First-principles data

In3Ga3S3Te2Se (space group P31m) / HSE06+D3(BJ) / formation energy from the elements: -0.51 eV atom⁻¹